Calculated properties

| Crystal | Symmetry | System | Functional | Shortest Cl–B bond length, q = -1 [Å] | Cl displacement from the ideal lattice site, charge state -1 [Å] | Shortest Cl–B bond length, q = -2 [Å] | Cl displacement from the ideal lattice site, charge state -2 [Å] |
|---|---|---|---|---|---|---|---|
| BN | F-43m | Cl on N's site | HSE06 | 1.78 | 0.01 | 1.77 | 0.01 |